DFT results

- 1T-hafnium(IV) sulfide, 2D sheet, number of layers: 3: DFT (r2SCAN) electron effective mass m* 0.45 m0
- B2NP in Cm: DFT (r2SCAN) electron effective mass m* 0.39 m0
- W2Se3Te in C2/m, sheet, 1 layer: rev-vdW-DF2 (remark: doubtful) electron effective mass m* 0.50 m0
- Bi2STe2 in R-3m: r2SCAN+D4 electron effective mass m* 0.08 m0
- AlIn4Sb5 in Cm: DFT (r2SCAN) electron effective mass m* 0.03 m0
- AlInO3 in R3c: DFT-PBE electron effective mass m* 0.27 m0
- Al2InO6Sc in R3: vdW-DF-cx electron effective mass m* 0.39 m0
- SSeSn in C2/m, 2D sheet, number of layers: 3: r2SCAN+D3(BJ) (remark: doubtful) electron effective mass m* 0.35 m0
- AuCsLi2S2 in C2/m: mBJ (remark: doubtful) electron effective mass m* 0.64 m0
- BaO6SrZr2 in Cmcm: DFT-PBE electron effective mass m* 0.61 m0
- CdS3SeZn3 in R3m: WC electron effective mass m* 0.14 m0
- Zn8S4Se3Te in Pm: DFT-PBE electron effective mass m* 0.12 m0
- CdMg2O5Zn2 in Cm: DFT-PBE electron effective mass m* 0.22 m0
- S3SeSi2 in C2: GLLB-SC (remark: doubtful) electron effective mass m* 0.56 m0
- Al3As3In2P2 in Imm2: DFT-PBEsol electron effective mass m* 0.33 m0
- MgCdZnO3 in Cm: DFT-PBEsol electron effective mass m* 0.17 m0
- rock-salt barium monosulfide in Fm-3m: DFT-PBEsol electron effective mass m* 0.42 m0
- Cd4MgZn3Te8 in I-4m2: DFT (r2SCAN) electron effective mass m* 0.12 m0
- MoS5TeW2 in Cm: DFT-PBE (remark: doubtful) electron effective mass m* 0.61 m0
- Ba2O9SrTi3 in P-3m1: DFT (LDA) electron effective mass m* 0.54 m0
- O6PbSrTi2 in Fm-3m: DFT-PBE (remark: doubtful) electron effective mass m* 0.63 m0
- rhombohedral tungsten(IV) sulfide, 2D sheet, 1 monolayer: GLLB-SC electron effective mass m* 0.31 m0
- CdLi2O4Si in C2221: revTPSS electron effective mass m* 0.46 m0
- B12GeC2 in Cm: DFT (LDA) (remark: doubtful) electron effective mass m* 0.45 m0
- Al2NbO8Ta in Cmmm: mBJ electron effective mass m* 1.22 m0
- AlC2V in P63mc: DFT-PBEsol electron effective mass m* 0.62 m0
- CrPS4 in C2/m, sheet, 2 layers: r2SCAN+rVV10 electron effective mass m* 0.67 m0
- Cd3Mg3SeTe5 in Cm: DFT-PBEsol electron effective mass m* 0.13 m0
- BaO9Sr2Ti2Zr in P-3m1: DFT-PBEsol electron effective mass m* 0.58 m0
- SnZnSe2 in R3m, sheet, 2 layers: PBE+D3 electron effective mass m* 0.43 m0
- Mg3Te8Zn5 in Cm: DFT-PBE electron effective mass m* 0.12 m0
- MoSSe4Te3W3 in Pm: PBE+D3(BJ) (remark: doubtful) electron effective mass m* 0.46 m0